First-principles data

PET-OMat-S (machine-learned potential) gives Ti2RuCu in P4mm a G_VRH of 60.90 GPa, a Young's modulus (Voigt–Reuss–Hill average) of 161.2 GPa, a C11 of 203.7 GPa, a C12 of 135.5 GPa, a C13 of 119.6 GPa and a C33 of 209.4 GPa.
MACE-MPA-0 (machine-learned potential) gives ZnBi2SiO6 in R3 a G_VRH of 25.59 GPa, a Young's modulus (Voigt–Reuss–Hill average) of 70.40 GPa, a C11 of 195.7 GPa, a C12 of 112.6 GPa, a C13 of 35.17 GPa and a C33 of 135.4 GPa.